Computed values

With GGA-PBE, we obtain for HfSi$_3$O$_8$ (space group C2/m, monoclinic) a computed minimum direct band gap of 3.509 eV. With GW (G0W0@PBEsol), we obtain for AlGa$_3$P$_4$ (space group Pmm2, orthorhombic) a computed minimum direct band gap of 2.173 eV. Calculations on Ru$_4$Ge$_3$Si (space group R3, rhombohedral) (+2% (0001) biaxial strain) with mBJ yield a computed minimum direct band gap of 0.240 eV. Calculations on a sheet of Zr$_2$Se$_3$S with LDA (VWN) yield a computed minimum direct band gap of 0.427 eV.